Task: estimate the DFT-r2SCAN result for the (Cl_O + C_O) complex in beta-gallia (space group C2/m, No. 12) (q = +1, 3-fold coordinated O site, host O–Ga bond lengths 1.84–1.94 Å) (remark: such values missed their lab check).
Answer: initial-state O 1s binding-energy shift from the perfect crystal (one atom 3.7 Å from the defect's centre) 0.20 eV, initial-state O 1s binding-energy shift from the perfect crystal (one atom 3.9 Å from the defect's centre) 0.12 eV, initial-state O 1s binding-energy shift from the perfect crystal (one atom 4.0 Å from the defect's centre) 0.22 eV, initial-state O 1s binding-energy shift from the perfect crystal (one atom 4.5 Å from the defect's centre, the lower in value of 2 sorts there) 0.10 eV and initial-state O 1s binding-energy shift from the perfect crystal (one atom 4.5 Å from the defect's centre, the higher in value of 2 sorts there) 0.19 eV

Q: What does HISS give for a Si dangling bond (backed by three O) with added H near the interface of SiO2 on Si0.75Ge0.25(110) strained to Si (z = 4.3 Å into amorphous SiO₂, with z = 0 at interface 2) (remark: one site in one model; shallow levels aren't counted; a lower structure may be missing)?
A: The stable charge across the gap of Si0.75Ge0.25 is 0.00 e.

Q: What does harmonic transition-state theory on rev-vdW-DF2 give for cyclo[C(CHCH)CHCHCHCHCH]* + O* → cyclo[C(CHC)CHCHCHCHCH]* + OH* on Ru(10-11) (remark: this method missed its lab check on barriers)?
A: The log10 of the forward rate constant in s⁻¹ (200 °C, per site at unit coverages) is 0.6, the log10 of the forward rate constant in s⁻¹ (300 °C, per site at unit coverages) is 2.8, the log10 of the forward rate constant in s⁻¹ (400 °C, per site at unit coverages) is 4.3 and the log10 of the backward rate constant in s⁻¹ (300 °C, per site at unit coverages) is 4.1.

Task: estimate the LAK + Landauer transport result for the rock-salt TiN(001) / fcc Rh(111) junction (listed from the bottom up, matched at 11:16 surface cells, strained by up to 1.2%, each crystal's close-packed rows turned from the last one's by 4°) (remark: the same calculation in r2SCAN missed its lab check on sharp joins of pure metals; an idealized interface).
Answer: specific resistance 1.73 fΩ m², mean electron reflection probability (incident from the lower TiN) 63.1 %, mean electron reflection probability (incident from the upper Rh) 81.3 % and Landauer conductance per area 0.4174 ×10¹⁵ S/m²

Q: What does PBEsol + Boltzmann transport give for fcc Cu(110) under a thin melt-quenched Cu2O layer (layer of 39 atoms per nm², mean of 2 samples, 108 Å² surface cell) (remark: the same calculation in r2SCAN missed its lab check; a learned potential made the layer)?
A: The diffuseness 1 - p of electron scattering (share of drift momentum lost, 0 if specular) is 0.626, the added resistivity times thickness per surface of a thick film (averaged over current directions) is 8.20 μΩ cm nm, the added resistivity times thickness per surface of a thick film (current along [1-10]) is 7.77 μΩ cm nm and the added resistivity times thickness per surface of a thick film (current along [001]) is 8.63 μΩ cm nm.

Task: estimate the transition-state theory on r²SCAN+rVV10 result for the reaction [S]* + HfCpCl3 → Cl* + [S]Hf(C5H5)Cl2* (HfCpCl3 = trichloro(cyclopentadienyl)hafnium) at a full inhibitor layer of butanethiol (bound by BuSH → C4H9* + S* + ½ H2; 2.7 per nm²) on clean tungsten (110) surface (cell footprint 1.48 nm², gas pressure set to 10 Pa) (remark: not checked against measurements; an unconfirmed saddle; the product can fall back, so it assumes a further step that takes 1 s; the separated products may be too high; the top may be a constrained point on the way into the layer; with estimated vibrations).
Answer: log10 of the net rate per site in s⁻¹, ignoring competing reactions (150 °C) -11.8, log10 of the net rate per site in s⁻¹, ignoring competing reactions (250 °C) -12.4 and log10 of the net rate per site in s⁻¹, ignoring competing reactions (350 °C) -12.7

Task: estimate the a collision-limit estimate on ωB97M(2)//PBE0-D3(BJ) result for the gas-phase reaction Cu(MeCp)2 → Cu(MeCp) + MeCp (remark: not checked against measurements).
Answer: log10 of an upper bound on the high-pressure rate constant in s⁻¹ (200 °C) -5.1, log10 of an upper bound on the high-pressure rate constant in s⁻¹ (300 °C) -0.8 and log10 of an upper bound on the high-pressure rate constant in s⁻¹ (400 °C) 2.2

Q: What does r²SCAN+rVV10 give for the reaction O-Hf(C5H5)(NMe2)2* + H2 → O-HfH(C5H5)(NMe2)* + HNMe2 (co-reactant's ligand exchange; following O-H* + HfCp(NMe2)3 → O-Hf(C5H5)(NMe2)2* + HNMe2; the grafted Hf is bonded to one O of the surface) on α-cristobalite SiO2(101) with 4.9 single silanols per nm² (1.63 nm² cell)?
A: The Bader charge of the reacting Hf atom at the transition state is 2.43 e and the Bader charge of the reacting N atom at the transition state is -1.22 e.

Q: What does r²SCAN on HSE06 geometries give for the (Cᵢ + C_Si) complex in diamond cubic elemental silicon (space group Fd-3m, No. 227) (charge state 0, spin state S = 1, symmetry close to D_2d) (remark: such values missed their lab check; not corrected for spin contamination)?
A: The zero-field splitting D (spin-spin part only) is -290 MHz and the size of the zero-field splitting E (spin-spin part only) is 0.00 MHz.

Q: What does DFT-HSE06 give for a V_C center in 3C-carborundum (space group F-43m, No. 216) (most stable configuration of each charge state) (remark: not checked against measurements)?
A: The relaxation volume (charge 0) is -2.3 Å³, the slope of the formation energy with tensile biaxial strain in the (001) plane (charge 0, minimum over orientations) is -84 meV/%, the slope of the formation energy with tensile biaxial strain in the (001) plane (charge 0, maximum over orientations) is 299 meV/%, the slope of the formation energy with tensile strain under uniaxial stress along [110] (charge 0, minimum over orientations) is -44 meV/% and the slope of the formation energy with tensile strain under uniaxial stress along [110] (charge 0, maximum over orientations) is 158 meV/%.

Task: estimate the DFT-r2SCAN result for an In atom (bonded to 6 O; 2.73 Å from the defect) at interstitial H (charge -1; as a hydroxyl; nearest metals In at 2.5 Å, Zn at 2.7 Å, In at 2.7 Å, In at 2.8 Å and In at 3.1 Å) in amorphous multicomponent oxide with In, Ga and Zn cations in a mole ratio of 3:1:1 (remark: such values missed their lab check, which had only other elements; a learned potential made the glass; it may ionize in a larger cell; metals trap two of the electrons, and in HSE06 such forms are almost never as stable as charge +1; includes a lasting rearrangement of the glass).
Answer: quadrupole coupling C_Q of ¹¹⁵In -274 MHz and field-gradient asymmetry η 0.16

Task: estimate the LAK on r²SCAN geometries result for an O atom (bonded to 1 In and 2 Ga at 1.85 to 2.23 Å) (the higher in coupling of 2 such) in amorphous multicomponent oxide with In, Ga and Zn cations in a mole ratio of 1:2:1 (defect-free quenched configuration #1) (remark: such values missed their lab check; a learned potential made the glass).
Answer: quadrupole coupling C_Q of ¹⁷O 4.49 MHz

Task: estimate the HSE06 ΔSCF on r²SCAN geometries result for a Nb_C center in carbon (space group Fd-3m, No. 227) (charge +1, atom: C with 3 C at 1.53 Å and 1 Nb at 2.11 Å, 2.1 Å from the defect) (remark: such values missed their lab check).
Answer: core-level C 1s binding-energy shift (relative to the perfect crystal) -0.89 eV

Task: estimate the DFT-HSE06 result for near-interfacial V_O defect containing 2 added F atoms, a-HfO₂ on a-SiO₂ (z = 1.2 Å into amorphous HfO₂, with z = 0 at interface 1) (remark: one site in one model; a nearby site is lower; a lower state of another sort isn't counted; a lower structure may be missing; includes a wider rearrangement of the stack; not checked against measurements).
Answer: binding energy (positive if bound) relative to 2 free F atoms (Fermi level at the VBM of amorphous HfO2) 4.21 eV and binding energy (positive if bound) relative to 2 free F atoms (Fermi level at mid-gap of amorphous HfO2) 9.77 eV

Task: estimate the a collision-limit estimate on r²SCAN-D4//PBE0-D3(BJ) result for the gas-phase reaction SiMe3(dmae) → SiMe3 + dmae (dmae: 2-dimethylaminoethoxo) (remark: not checked against measurements).
Answer: log10 of an upper bound on the high-pressure rate constant in s⁻¹ (200 °C) -27.6, log10 of an upper bound on the high-pressure rate constant in s⁻¹ (300 °C) -19.2 and log10 of an upper bound on the high-pressure rate constant in s⁻¹ (400 °C) -13.3

Q: What does RPBE//rev-vdW-DF2 give for the decomposition of chemisorbed or physisorbed CH₂CCH to surface-bound CHCCH and H on Ni/Si-terminated NiSi(111) (remark: not checked against measurements)?
A: The reaction energy (each species adsorbed separately) is 0.05 eV.